Computed values

r²SCAN+rVV10 run on hydrogen-covered germanium (110) surface, reaction Si3H8(g) + H* → Si2H5* + SiH4(g) (exchange with a surface group; the molecule's Si atom gives one of its own H atoms to the leaving group, and takes the surface's) at a surface Ge atom, 1.36 nm² simulation cell finished: Si–Ge distance for the bond formed in the reaction, in the product = 2.39 Å, Si–H distance for the bond formed in the reaction, in the product = 1.49 Å
r²SCAN+rVV10 run on H-passivated Si0.75Ge0.25(001)-2×1, except at the reaction site, pseudomorphic to Si with −1.0% in-plane strain, reaction SiH2Cl2(g) → SiH2Cl* + Cl* (dissociative adsorption) at the two atoms of one dimer (bare Ge and bare Ge), 2.36 nm² simulation cell (remark: one random arrangement of the alloy) finished: Si–Ge distance for the bond formed in the reaction, in the product = 2.37 Å, Cl–Ge distance for the bond formed in the reaction, in the product = 2.19 Å
r²SCAN+rVV10 run on H-covered Si(001)-2×1, reaction Si3H8(g) + H* → SiH3* + Si2H6(g) (exchange with a surface group; the molecule's Si atom gives one of its own H atoms to the leaving group, and takes the surface's) at a surface Ge atom next to Ge, 2.36 nm² cell finished: Si–Ge distance for the bond formed in the reaction, in the product = 2.37 Å, Si–H distance for the bond formed in the reaction, in the product = 1.48 Å